Calculated properties

InAl3O6 (#146), neutral Vac_Al (site 3 of 3), 40-atom cell / GGA-PBEsol / total spin moment m_s of the cell: 3 μB / largest local spin magnetic moment μ_spin: 0.318 μB
SrHfO3 (Cmcm), N substituting for O (site 3 of 3), 8.33% N / revTPSS / total spin moment m_s of the cell: 1 μB / largest local spin magnetic moment μ_spin: 0.510 μB